DFT results

[RPBE//rev-vdW-DF2] the reaction Ru(C2H5)Cp(CO)* → Ru(C2H5)(CO)* + (Cp)* on Ru(0001) (remark: this method puts whole depositions too far uphill): energy of reaction with all species adsorbed separately = -0.63 eV